Simulation summary

crystal & case & functional & remark & E$_{IS}$ − [E(DB⁰) + E(H$_2$, gas) + E(h⁺ at Ge VBM)] [eV] & transition-state energy E$_{TS}$ referenced to an isolated neutral DB, H$_2$(g) and a hole at the germanium valence band edge [eV] & final-state energy E$_{FS}$ measured from the separated neutral dangling bond, gas-phase H$_2$ and hole at the top of the Ge valence band [eV] \\
\hline
near-interface Ge dangling bond backed by three Ge, SiO$_2$ on Ge(001) & 0.7 Å into the Ge from interface 1, total charge +1, reaction: Ge-H + H in a bond of the channel → bare Ge + H2 & HISS & one path at one site in one model; not checked against measurements & 0.10 & 1.09 & 0.25 \\